## Cu3 Sr1 (space group #166), Ag<sub>Cu</sub> (site 1 of 2), 4.17% Ag
DFT (r2SCAN) results
DOS near E<sub>F</sub> (about ±0.4 eV): 0.368 states/eV per atom

## SrTiIr (space group P4/nmm)
DFT (PBEsol) results
DOS near E<sub>F</sub> (about ±0.4 eV): 0.923 states/eV per atom

## Au1 Cu1 N1 Ni2 (space group #123)
TASK results
DOS near E<sub>F</sub> (about ±0.4 eV): 0.528 states/eV per atom

## Cu1 Ni3 (space group #123), Fe<sub>Cu</sub>, 1 in 8
DFT (r2SCAN) results
DOS near E<sub>F</sub> (about ±0.4 eV): 0.972 states/eV per atom
near-E<sub>F</sub> spin polarization: -68.55 %
net magnetic moment of the simulation cell (spin only): 18.95 Bohr magnetons
maximum spin magnetic moment on a single atom: 3.167 Bohr magnetons

## Ca2 Cu1 Ga4 Ni3 (space group #115), neutral Cu<sub>Ga</sub> (site 3 of 3), 30-atom cell
DFT (PBEsol) results
DOS near E<sub>F</sub> (about ±0.4 eV): 0.540 states/eV per atom

## Al5 Ni1 Pd4 (space group #123), Fe<sub>Al</sub> (site 1 of 3), 1 in 20
r²SCAN+rVV10 results
DOS near E<sub>F</sub> (about ±0.4 eV): 0.373 states/eV per atom
near-E<sub>F</sub> spin polarization: -10.00 %
net magnetic moment of the simulation cell (spin only): 3.587 Bohr magnetons
maximum spin magnetic moment on a single atom: 3.339 Bohr magnetons

## Fe4 Mn1 Sc1 (space group #216), Al<sub>Fe</sub>, 1 in 16
hybrid DFT (HSE06) results
DOS near E<sub>F</sub> (about ±0.4 eV): 0.577 states/eV per atom
near-E<sub>F</sub> spin polarization: -42.23 %
net magnetic moment of the simulation cell (spin only): 54.98 Bohr magnetons
maximum spin magnetic moment on a single atom: 4.245 Bohr magnetons

## La1 Ru2 Si2 Sr1 (space group #99), neutral V<sub>Ru</sub>, 24-atom cell
hybrid DFT (HSE06) results
DOS near E<sub>F</sub> (about ±0.4 eV): 0.516 states/eV per atom